First-principles data

An F atom (bonded to Cl; one of 2 alike) of intact adsorbed ClF3 on amorphous HfO2 with 6.7 OH groups/nm² (coverage 0.84 per nm²) was studied in r²SCAN ΔSCF on r²SCAN+rVV10 geometries (remark: not checked against measurements; one small patch, and a learned potential made the glass; at best metastable, as a reacted form is lower), where its initial-state contribution to the F 1s core-level shift relative to F bonded to Cl in gaseous ClF3, a mean over 2 such atoms equals -2.60 eV.
Ge incorporated on the Si sublattice neighboring Mg incorporated on the Si sublattice in alpha-quartz SiO2 in P3221 (charge -1, spin 1/2, about C1 symmetry, nucleus: O with 1 Si at 1.61 Å and 1 Mg at 1.92 Å, 2.57 Å from the atom with the most spin) was studied in r²SCAN on HSE06 geometries (remark: HSE06, which gave the structure, may spread the hole too far), where its ¹⁷O quadrupolar coupling constant CQ equals -5.73 MHz and its spin density integrated over the atom's Voronoi cell equals 0.386 electrons.